DFT results

According to HISS, a Ga dangling bond (backed by three N) with Si in place of the Ga near the interface of SiO2 on the polar faces of GaN (0.6 Å into the GaN from interface 1, the Ga face, (0001), of GaN against SiO2) (remark: one site in one model; a hybrid's energy for a metal is a doubtful reference; not checked against measurements) has a passivation reaction energy (negative if exothermic) exchanging atoms with Si and α-Ga (Fermi level at mid-gap of GaN) of -0.24 eV.